Simulation summary

At the HSE06 + spin-orbit coupling level, In0.25Ga0.75As0.6875Sb0.3125/AlAs0.4375Sb0.5625 on InP(001) shows a conduction band discontinuity ΔEc (positive if higher in AlAs0.4375Sb0.5625) of 0.629 eV, a valence band discontinuity ΔEv (positive if higher in In0.25Ga0.75As0.6875Sb0.3125) of 0.301 eV, a computed Eg(In0.25Ga0.75As0.6875Sb0.3125) of 0.550 eV and a computed Eg(AlAs0.4375Sb0.5625) of 1.48 eV.
According to HSE06 + spin-orbit coupling, the junction between GaAs1−xSbx (x = 0.9375) and AlAs1−xSbx (x = 0.875), (001) orientation, at the in-plane lattice constant of GaSb has a conduction band discontinuity ΔEc (positive if higher in AlAs0.125Sb0.875) of 0.506 eV, a valence band discontinuity ΔEv (positive if higher in GaAs0.0625Sb0.9375) of 0.503 eV, a computed Eg(GaAs0.0625Sb0.9375) of 0.500 eV and a computed Eg(AlAs0.125Sb0.875) of 1.51 eV.
At the HSE06 + spin-orbit coupling level, the junction between AlxGa1−xAs (x = 0.0625) and GaAs1−xSbx (x = 0.4375), (001) orientation, at the in-plane lattice constant of GaAs shows a conduction band discontinuity ΔEc (positive if higher in GaAs0.5625Sb0.4375) of 0.117 eV, a valence band discontinuity ΔEv (positive if higher in Al0.0625Ga0.9375As) of -0.625 eV, a computed Eg(Al0.0625Ga0.9375As) of 1.37 eV and a computed Eg(GaAs0.5625Sb0.4375) of 0.866 eV.
According to HSE06 + spin-orbit coupling, the junction between GaP1−xSbx (x = 0.6875) and germanium, (110) orientation, at the in-plane lattice constant of In0.25Ga0.75As (remark: this method failed a lab check: barrier for electrons) has a conduction band discontinuity ΔEc (positive if higher in Ge) of -0.349 eV.
According to HSE06 + spin-orbit coupling, the junction between GaAs1−xSbx (x = 0.8125) and aluminum arsenide, (001) orientation, at the in-plane lattice constant of In0.34Al0.66As has a conduction band discontinuity ΔEc (positive if higher in AlAs) of -0.211 eV, a valence band discontinuity ΔEv (positive if higher in GaAs0.1875Sb0.8125) of 1.29 eV, a computed Eg(GaAs0.1875Sb0.8125) of 0.683 eV and a computed Eg(AlAs) of 1.76 eV.
According to HSE06 + spin-orbit coupling, the junction between AlxGa1−xN (x = 0.1875) and gallium nitride, (0001) orientation, at the in-plane lattice constant of GaN has a conduction band discontinuity ΔEc (positive if higher in GaN) of -0.211 eV, a computed Eg(Al0.1875Ga0.8125N) of 3.57 eV and a computed Eg(GaN) of 3.22 eV.
Experimentally, the interface of Si with Ge has a conduction band offset of 0.26 eV (in size, capacitance-voltage) and a valence band offset of 0.21 eV (in size, 298 K, n-Ge on p-Si heterojunction, capacitance-voltage). At the HSE06 + spin-orbit coupling level, the junction between germanium and silicon, (110) orientation, at the in-plane lattice constant of Si0.1875Ge0.8125 shows a conduction band discontinuity ΔEc (positive if higher in Si) of -0.431 eV, a valence band discontinuity ΔEv (positive if higher in Ge) of 0.662 eV, a computed Eg(Ge) of 0.662 eV and a computed Eg(Si) of 0.894 eV.
At the a dielectric-dependent hybrid + spin-orbit coupling level, the junction between calcium stannate and lead titanate, (001) orientation, at the in-plane lattice constant of Sr0.5Pb0.5Sn0.5Ti0.5O3 (remark: this method failed a lab check: barrier for electrons) shows a conduction band discontinuity ΔEc (positive if higher in PbTiO3) of -0.588 eV.
At the HSE06 + spin-orbit coupling level, the junction between Si1−xGex (x = 0.8125) and Si1−xGex (x = 0.25), (001) orientation, at the in-plane lattice constant of Si0.5Ge0.5 shows a conduction band discontinuity ΔEc (positive if higher in Si0.75Ge0.25) of -0.412 eV, a valence band discontinuity ΔEv (positive if higher in Si0.1875Ge0.8125) of 0.469 eV, a computed Eg(Si0.1875Ge0.8125) of 0.812 eV and a computed Eg(Si0.75Ge0.25) of 0.869 eV.
At the HSE06 + spin-orbit coupling level, the junction between aluminum phosphide and Al0.4375Ga0.5625As0.9375Sb0.0625, (001) orientation, at the in-plane lattice constant of GaAs shows a conduction band discontinuity ΔEc (positive if higher in Al0.4375Ga0.5625As0.9375Sb0.0625) of 0.696 eV, a valence band discontinuity ΔEv (positive if higher in AlP) of -0.817 eV, a computed Eg(AlP) of 1.89 eV and a computed Eg(Al0.4375Ga0.5625As0.9375Sb0.0625) of 1.77 eV.
At the HSE06 + spin-orbit coupling level, the junction between germanium and Zn0.25Mg0.75S0.75Se0.25, (110) orientation, at the in-plane lattice constant of GaAs (remark: this method failed a lab check: barrier for electrons) shows a conduction band discontinuity ΔEc (positive if higher in Zn0.25Mg0.75S0.75Se0.25) of 0.307 eV.
At the a dielectric-dependent hybrid + spin-orbit coupling level, the junction between β-Al0.5In0.25Ga1.25O3 and β-(AlxGa1−x)2O3 (x = 0.75), (010) orientation, at the in-plane lattice constant of β-Al0.75Ga1.25O3 shows a conduction band discontinuity ΔEc (positive if higher in β-Al1.5Ga0.5O3) of 1.35 eV, a computed Eg(β-Al0.5In0.25Ga1.25O3) of 5.24 eV and a computed Eg(β-Al1.5Ga0.5O3) of 6.86 eV.
According to HSE06 + spin-orbit coupling, the junction between In0.3125Ga0.6875As0.6875P0.3125 and AlxGa1−xAs (x = 0.4375), (001) orientation, at the in-plane lattice constant of GaAs has a conduction band discontinuity ΔEc (positive if higher in Al0.4375Ga0.5625As) of 0.456 eV, a valence band discontinuity ΔEv (positive if higher in In0.3125Ga0.6875As0.6875P0.3125) of 0.215 eV, a computed Eg(In0.3125Ga0.6875As0.6875P0.3125) of 1.24 eV and a computed Eg(Al0.4375Ga0.5625As) of 1.92 eV.
According to HSE06 + spin-orbit coupling, the junction between gallium nitride and In0.125Al0.375Ga0.5N, (0001) orientation, at the in-plane lattice constant of GaN has a conduction band discontinuity ΔEc (positive if higher in In0.125Al0.375Ga0.5N) of 0.0367 eV.
According to HSE06 + spin-orbit coupling, In0.125Ga0.875As/Al0.5625Ga0.4375As on GaAs(001) has a conduction band discontinuity ΔEc (positive if higher in Al0.5625Ga0.4375As) of 0.484 eV, a valence band discontinuity ΔEv (positive if higher in In0.125Ga0.875As) of 0.383 eV, a computed Eg(In0.125Ga0.875As) of 1.09 eV and a computed Eg(Al0.5625Ga0.4375As) of 1.96 eV.
At the HSE06 + spin-orbit coupling level, the junction between InxGa1−xN (x = 0.125) and AlxGa1−xN (x = 0.375), (0001) orientation, at the in-plane lattice constant of GaN shows a conduction band discontinuity ΔEc (positive if higher in Al0.375Ga0.625N) of 0.761 eV, a computed Eg(In0.125Ga0.875N) of 2.75 eV and a computed Eg(Al0.375Ga0.625N) of 3.88 eV.
At the HSE06 + spin-orbit coupling level, the junction between AlxGa1−xN (x = 0.125) and gallium nitride, (0001) orientation, at the in-plane lattice constant of AlN shows a conduction band discontinuity ΔEc (positive if higher in GaN) of -0.143 eV, a computed Eg(Al0.125Ga0.875N) of 3.58 eV and a computed Eg(GaN) of 3.32 eV.
According to HSE06 + spin-orbit coupling, the junction between GaAs1−xSbx (x = 0.6875) and In0.375Al0.5625Ga0.0625As, (001) orientation, at the in-plane lattice constant of In0.25Al0.75As has a conduction band discontinuity ΔEc (positive if higher in In0.375Al0.5625Ga0.0625As) of -0.0845 eV, a valence band discontinuity ΔEv (positive if higher in GaAs0.3125Sb0.6875) of 0.993 eV, a computed Eg(GaAs0.3125Sb0.6875) of 0.720 eV and a computed Eg(In0.375Al0.5625Ga0.0625As) of 1.63 eV.
According to HSE06 + spin-orbit coupling, In0.5Ga0.5As0.5P0.5/AlAs on GaAs(001) has a conduction band discontinuity ΔEc (positive if higher in AlAs) of 0.212 eV, a valence band discontinuity ΔEv (positive if higher in In0.5Ga0.5As0.5P0.5) of 0.440 eV, a computed Eg(In0.5Ga0.5As0.5P0.5) of 1.32 eV and a computed Eg(AlAs) of 1.97 eV.
According to HSE06 + spin-orbit coupling, the junction between In0.25Ga0.75As0.25Sb0.75 and InxAl1−xAs (x = 0.5625), (001) orientation, at the in-plane lattice constant of InP has a conduction band discontinuity ΔEc (positive if higher in In0.5625Al0.4375As) of -0.0709 eV, a valence band discontinuity ΔEv (positive if higher in In0.25Ga0.75As0.25Sb0.75) of 0.961 eV, a computed Eg(In0.25Ga0.75As0.25Sb0.75) of 0.403 eV and a computed Eg(In0.5625Al0.4375As) of 1.29 eV.
According to a dielectric-dependent hybrid + spin-orbit coupling, the junction between calcium stannate and lead titanate, (001) orientation, at the in-plane lattice constant of NdGaO3 (remark: this method failed a lab check: barrier for electrons) has a conduction band discontinuity ΔEc (positive if higher in PbTiO3) of -0.998 eV.
According to HSE06 + spin-orbit coupling, the junction between aluminum phosphide and Al0.5Ga0.5As0.75Sb0.25, (001) orientation, at the in-plane lattice constant of GaAs has a conduction band discontinuity ΔEc (positive if higher in Al0.5Ga0.5As0.75Sb0.25) of 0.650 eV, a valence band discontinuity ΔEv (positive if higher in AlP) of -1.09 eV, a computed Eg(AlP) of 1.89 eV and a computed Eg(Al0.5Ga0.5As0.75Sb0.25) of 1.44 eV.
At the HSE06 + spin-orbit coupling level, ZnO/Cd0.25Zn0.75O on Cd0.25Zn0.75O(10−10) shows a conduction band discontinuity ΔEc (positive if higher in Cd0.25Zn0.75O) of -0.385 eV, a computed Eg(ZnO) of 2.32 eV and a computed Eg(Cd0.25Zn0.75O) of 1.90 eV.
At the HSE06 + spin-orbit coupling level, In0.5Al0.5As/In0.5625Al0.1875Ga0.25P on InP(001) shows a conduction band discontinuity ΔEc (positive if higher in In0.5625Al0.1875Ga0.25P) of 0.0973 eV, a valence band discontinuity ΔEv (positive if higher in In0.5Al0.5As) of 0.105 eV, a computed Eg(In0.5Al0.5As) of 1.43 eV and a computed Eg(In0.5625Al0.1875Ga0.25P) of 1.63 eV.
According to HSE06 + spin-orbit coupling, the junction between In0.5625Ga0.4375As0.9375P0.0625 and InxAl1−xAs (x = 0.25), (001) orientation, at the in-plane lattice constant of InP has a conduction band discontinuity ΔEc (positive if higher in In0.25Al0.75As) of 0.802 eV, a valence band discontinuity ΔEv (positive if higher in In0.5625Ga0.4375As0.9375P0.0625) of 0.292 eV, a computed Eg(In0.5625Ga0.4375As0.9375P0.0625) of 0.659 eV and a computed Eg(In0.25Al0.75As) of 1.75 eV.
At the HSE06 + spin-orbit coupling level, the junction between In0.25Ga0.75As0.125Sb0.875 and Al0.875Ga0.125As0.125Sb0.875, (001) orientation, at the in-plane lattice constant of GaSb shows a conduction band discontinuity ΔEc (positive if higher in Al0.875Ga0.125As0.125Sb0.875) of 0.655 eV, a valence band discontinuity ΔEv (positive if higher in In0.25Ga0.75As0.125Sb0.875) of 0.438 eV, a computed Eg(In0.25Ga0.75As0.125Sb0.875) of 0.361 eV and a computed Eg(Al0.875Ga0.125As0.125Sb0.875) of 1.45 eV.
According to HSE06 + spin-orbit coupling, the junction between InxAl1−xAs (x = 0.0625) and GaAs1−xSbx (x = 0.9375), (001) orientation, at the in-plane lattice constant of InP has a conduction band discontinuity ΔEc (positive if higher in GaAs0.0625Sb0.9375) of 0.226 eV, a valence band discontinuity ΔEv (positive if higher in In0.0625Al0.9375As) of -1.20 eV, a computed Eg(In0.0625Al0.9375As) of 1.66 eV and a computed Eg(GaAs0.0625Sb0.9375) of 0.688 eV.
At the HSE06 + spin-orbit coupling level, In0.8125Ga0.1875As0.6875P0.3125/In0.25Al0.6875Ga0.0625As on InP(001) shows a conduction band discontinuity ΔEc (positive if higher in In0.25Al0.6875Ga0.0625As) of 0.753 eV, a valence band discontinuity ΔEv (positive if higher in In0.8125Ga0.1875As0.6875P0.3125) of 0.218 eV, a computed Eg(In0.8125Ga0.1875As0.6875P0.3125) of 0.728 eV and a computed Eg(In0.25Al0.6875Ga0.0625As) of 1.70 eV.
According to HSE06 + spin-orbit coupling, the junction between InxGa1−xAs (x = 0.4375) and AlAs1−xSbx (x = 0.375), (001) orientation, at the in-plane lattice constant of In0.5Al0.5As has a conduction band discontinuity ΔEc (positive if higher in AlAs0.625Sb0.375) of 0.773 eV, a valence band discontinuity ΔEv (positive if higher in In0.4375Ga0.5625As) of 0.115 eV, a computed Eg(In0.4375Ga0.5625As) of 0.645 eV and a computed Eg(AlAs0.625Sb0.375) of 1.53 eV.
At the a dielectric-dependent hybrid + spin-orbit coupling level, β-Al0.25Ga1.75O3/β-Al0.75Ga1.25O3 on β-Al0.25Ga1.75O3(−201) shows a conduction band discontinuity ΔEc (positive if higher in β-Al0.75Ga1.25O3) of 0.407 eV, a computed Eg(β-Al0.25Ga1.75O3) of 5.31 eV and a computed Eg(β-Al0.75Ga1.25O3) of 5.82 eV.
At the HSE06 + spin-orbit coupling level, the junction between ZnS1−xTex (x = 0.875) and magnesium sulfide, (110) orientation, at the in-plane lattice constant of ZnSe0.746Te0.254 shows a conduction band discontinuity ΔEc (positive if higher in MgS) of -0.169 eV, a valence band discontinuity ΔEv (positive if higher in ZnS0.125Te0.875) of 2.61 eV, a computed Eg(ZnS0.125Te0.875) of 1.85 eV and a computed Eg(MgS) of 4.29 eV.
At the HSE06 + spin-orbit coupling level, the junction between Al0.625Ga0.375P0.375Sb0.625 and indium phosphide, (110) orientation, at the in-plane lattice constant of InP shows a conduction band discontinuity ΔEc (positive if higher in InP) of -0.589 eV, a valence band discontinuity ΔEv (positive if higher in Al0.625Ga0.375P0.375Sb0.625) of 0.585 eV, a computed Eg(Al0.625Ga0.375P0.375Sb0.625) of 1.39 eV and a computed Eg(InP) of 1.38 eV.